DFT results

* In5Ga2AlAs8 (space group I-4m2), (112) facet: r²SCAN surface energy 0.61 J m⁻²
* NaBa4C12H8 (space group P3m1), (0001) facet: r2SCAN+rVV10 surface energy 0.11 J m⁻²
* AcSn3 (space group P63/mmc), (10-12) facet: r²SCAN surface energy 0.52 J m⁻²
* NaCuO2 (space group P21/c), (111) facet: r2SCAN+U+rVV10 surface energy 0.99 J m⁻²
* HfTcSi2 (space group Pbam), (021) facet: r²SCAN surface energy 2.08 J m⁻²
* HfZr2Ni2 (space group C2/m), (10-1) facet, treated as non-magnetic: r²SCAN surface energy 1.81 J m⁻²
* Sn9Sb6OSe2 (space group P31m), (0001) surface: r²SCAN surface energy 0.07 J m⁻²
* Ti3Ag2N2 (space group R-3m), (0001) surface: r²SCAN surface energy 0.98 J m⁻²